First-principles data

r2SCAN gives an In atom (bonded to 5 O; to 4 O without the defect; 3.46 Å from the defect) at interstitial H (charge +1; as a hydroxyl; nearest metals Zn at 2.3 Å, Zn at 2.4 Å, Zn at 2.5 Å, In at 2.6 Å and Zn at 2.7 Å) in amorphous In-Zn-O with In:Zn = 1:2 (remark: not checked against measurements; a learned potential made the glass; includes a lasting rearrangement of the glass; without the cell's charged background, about 0.2 eV higher per unit of positive charge; with the core hole its sign may differ) an initial-state chemical shift of the In 1s binding energy from its mean in the defect-free film of 0.03 eV and an In 1s binding energy shift in the initial-state approximation, relative to the same atom without the defect of -0.13 eV.

r2SCAN gives an In atom (bonded to 5 O; 2.55 Å from the defect) at interstitial H (charge -1; as a hydroxyl; nearest metals Ga at 2.4 Å, In at 2.5 Å, In at 2.6 Å, Ga at 2.6 Å and Ga at 2.8 Å) in amorphous In-Ga-O with In:Ga = 1:1 (remark: not checked against measurements; a learned potential made the glass; it may ionize in a larger cell; metals trap two of the electrons, and in HSE06 such forms are almost never as stable as charge +1; includes a lasting rearrangement of the glass; without the cell's charged background, about 0.2 eV higher per unit of positive charge; with the core hole its sign may differ) an initial-state chemical shift of the In 1s binding energy from its mean in the defect-free film of -0.28 eV and an In 1s binding energy shift in the initial-state approximation, relative to the same atom without the defect of -0.15 eV.